Computed values

At the SevenNet-l3i5+D3(BJ) (machine-learned potential) level, C2 Si1 Zr1 (P6₃mc, #186) shows a lowest zone-center optical phonon frequency (negative if imaginary) of 44.96 1/cm.